Computed values

## B2 IrAl in Pm-3m, no. 221, Mo on the Ir site (MoIr), with 25% molybdenum
rev-vdW-DF2 results
DOS within ~0.4 eV of E_F: 0.637 states/eV per atom

## NbS2F2 in P-1, no. 2
PET-MAD-S 1.6+D3(BJ) (machine-learned potential) results
remark: without LO-TO splitting
ω_max(Γ): 583 cm-1

## Ce2N2Se (10-11) in P-3m1, no. 164, thickness t = 15.1 Å
r²SCAN+D3(BJ)-ATM results
ionization potential: 2.80 eV

## As2Se3 in P-3m1, sheet, 3 layers
PET-MAD-S 1.6+D3(BJ) (machine-learned potential) results
cleaving energy: 0.36 J/m²

## CoAg4Al3 in R3m, no. 160, neutral antisite Al on the Ag sublattice (AlAg) (site 1 of 4), supercell size: 32 atoms
r²SCAN results
DOS within ~0.4 eV of E_F: 0.375 states/eV per atom
spin polarization around the Fermi energy: -18.13 %
maximum local spin moment: 1.030 μ_B

## Na3LiCu2As2 in Pm, no. 6
PBEsol results
bulk elastic modulus: 35 GPa

## Pd3Se2 (100) in Cmcm, no. 63, thickness t = 5.4 Å
vdW-DF-C09 results
remark: doubtful
DOS within ~0.2 eV of E_F: 0.466 states/eV per atom

## YScGe2 in Pmc2_1, no. 26, neutral Ge monovacancy (VGe) (next to 2 Ge, 3 Sc and 4 Y), supercell size: 32 atoms
HSE06 results
DOS within ~0.4 eV of E_F: 0.441 states/eV per atom

## scheelite-type YVO4, Lu on the Y site (Lu_Y), 1 of 8 replaced
r²SCAN results
remark: doubtful: it includes the strain energy of another functional's geometry
substitution energy E_sub: 0.32 eV

## TaNbWCo9 in Amm2, neutral W-on-Co antisite (next to 8 Co, 2 Nb, 1 Ta and 1 W), 24-atom cell, from the pure elements
PET-OMat-S (machine-learned potential) results
E_form: 1.36 eV

## CaGe2O5 in P-1
HSE06 results
theoretical width of the largest electronic gap close to E_F: 4.610 eV
theoretical occupied-unoccupied gap: 4.610 eV

## BaCuSF (100) in P4/nmm, no. 129, thickness t = 4.0 Å
r²SCAN results
surface energy γ: 0.63 J/m²

## Ga2BAs3 (100) in I-4m2, no. 119, thickness t = 9.4 Å
MS-PBEl results
remark: doubtful: it includes the strain energy of another functional's geometry
surface energy γ: 0.60 J/m²

## NiRe2O8 in P-3m1
r²SCAN+rVV10 results
maximum local spin moment: 1.707 μ_B

## TaVSn2Se8 in P-1
PET-OMat-S (machine-learned potential) results
remark: doubtful: it includes the strain energy of another functional's geometry
energy relative to the composition-weighted average of TaSnSe4 and VSnSe4 in their C2/m forms: -1.471 meV per atom

## Heusler Co2MnGa in Fm-3m, no. 225, Cd on the Mn site (CdMn), 1 of 8 replaced
r²SCAN results
remark: doubtful
total magnetization of the cell: 34.61 μ_B